SCAN predicts that ScGe (#63) has an average DOS within approximately ±0.2 eV of the Fermi level of 0.472 states/eV per atom and an average band velocity magnitude at E_F of 4.834 10⁵ m/s.
PBEsol gives the (110) surface of BaGe5 (Imma) (8.4 Å film) an average DOS within approximately ±0.2 eV of the Fermi level of 0.346 states/eV per atom.
LDA gives the (10-10) surface plane of CrTiP (#189) (11.1 Å film) (remark: doubtful) an average DOS within approximately ±0.2 eV of the Fermi level of 0.820 states/eV per atom.
PBEsol gives FeCo2Ni2 (C2/m) an average DOS within approximately ±0.2 eV of the Fermi level of 1.039 states/eV per atom, a near-E_F spin polarization of -67.68 % and a largest atomic spin magnetic moment of 2.505 μB.
vdW-DF-cx gives the (010) surface plane of CdAg2 (#71) (8.3 Å film) an average DOS within approximately ±0.2 eV of the Fermi level of 0.359 states/eV per atom.
PBE predicts that the (100) surface plane of Hf2CN (#12) (14.6 Å film) has an average DOS within approximately ±0.2 eV of the Fermi level of 0.253 states/eV per atom.
r2SCAN+rVV10 predicts that a sheet of 3R-NbS2 (R3m) (3 layers) has an average DOS within approximately ±0.2 eV of the Fermi level of 0.823 states/eV per atom.
r²SCAN gives the (001) surface plane of MnP-type PtGe (#62) (15.2 Å film) an average DOS within approximately ±0.2 eV of the Fermi level of 0.328 states/eV per atom.
r²SCAN gives B2 RuTi an average DOS within approximately ±0.2 eV of the Fermi level of 0.222 states/eV per atom and an average band velocity magnitude at E_F of 7.372 10⁵ m/s.
PBEsol predicts that CoPtFe2 (#47) has an average DOS within approximately ±0.2 eV of the Fermi level of 1.016 states/eV per atom, an average band velocity magnitude at E_F of 3.024 10⁵ m/s, a near-E_F spin polarization of -59.93 % and a largest atomic spin magnetic moment of 2.685 μB.
PW91 gives a (100)-oriented film of Fe3C (about 8 Å thick) an average DOS within approximately ±0.2 eV of the Fermi level of 0.988 states/eV per atom, a near-E_F spin polarization of -36.01 % and a largest atomic spin magnetic moment of 2.655 μB.
PW91 predicts that an ultrathin sheet of VSSe (#186) (1 layer) (remark: doubtful) has an average DOS within approximately ±0.2 eV of the Fermi level of 0.879 states/eV per atom.
vdW-DF-cx predicts that WTa (#65) has an average DOS within approximately ±0.2 eV of the Fermi level of 0.737 states/eV per atom and an average band velocity magnitude at E_F of 6.505 10⁵ m/s.
PBE gives the (001) surface plane of rocksalt TaC (6.7 Å film) an average DOS within approximately ±0.2 eV of the Fermi level of 0.332 states/eV per atom.
r²SCAN gives the (110) surface plane of L21 Ni2MnSb (4.2 Å film) an average DOS within approximately ±0.2 eV of the Fermi level of 0.611 states/eV per atom, a near-E_F spin polarization of -51.10 % and a largest atomic spin magnetic moment of 4.054 μB.
PBEsol predicts that an ultrathin sheet of PtSeTe (#156) (3 layers) has an average DOS within approximately ±0.2 eV of the Fermi level of 0.311 states/eV per atom.
BLYP gives the (110) surface plane of ThSi2-type BaGe2 (#141) (10.0 Å film) an average DOS within approximately ±0.2 eV of the Fermi level of 0.402 states/eV per atom.
PBEsol gives the (010) surface plane of SnCa (#63) (22.6 Å film) an average DOS within approximately ±0.2 eV of the Fermi level of 0.465 states/eV per atom.
PBE predicts that the (10-10) surface plane of WSiC2 (#186) (8.1 Å film) has an average DOS within approximately ±0.2 eV of the Fermi level of 0.363 states/eV per atom.
MS2 gives a (001)-oriented film of InAs (about 14 Å thick) an average DOS within approximately ±0.2 eV of the Fermi level of 0.614 states/eV per atom.
PBE gives the (11-20) surface plane of In2CO (#156) (5.6 Å film) an average DOS within approximately ±0.2 eV of the Fermi level of 0.349 states/eV per atom.
LDA predicts that TaSnSe4 (P2/m) has an average DOS within approximately ±0.2 eV of the Fermi level of 0.436 states/eV per atom.
PBE+D3(BJ) gives Ce2O2Te (#139) an average DOS within approximately ±0.2 eV of the Fermi level of 2.197 states/eV per atom, a near-E_F spin polarization of 99.70 % and a largest atomic spin magnetic moment of 0.913 μB.
PBEsol gives a (001)-oriented film of NiPtCo (about 13 Å thick ({0001} on the underlying hexagonal axes)) an average DOS within approximately ±0.2 eV of the Fermi level of 1.275 states/eV per atom, a near-E_F spin polarization of -68.70 % and a largest atomic spin magnetic moment of 1.904 μB.